{"compound": "Y₆IrTe₅", "space_group": "C2/m, no. 12", "method": "hybrid DFT (HSE06)", "calculated band gap [eV]": 0.00}
{"compound": "NaBi₃O₄Br₂", "space_group": "Amm2, no. 38", "method": "hybrid DFT (HSE06)", "calculated band gap [eV]": 3.20}